trigonal HfZrTiN3 [P3m1, trigonal], +1% biaxial strain in the (0001) plane | PET-OMat-S (machine-learned potential) | average volume per atom 11 A^3/atom
tetragonal BaNi2As2 [I4/mmm, tetragonal] | MACE-MPA-0 (machine-learned potential) | average volume per atom 20 A^3/atom
cubic La3YAl4O12 [Im-3m, cubic], at 12 GPa | PET-OMat-S (machine-learned potential) | average volume per atom 10 A^3/atom
monoclinic MgZnSiO4 [C2/m, monoclinic], -1% uniaxial strain along [010] | rigid-ion Morse (force field) | average volume per atom 11 A^3/atom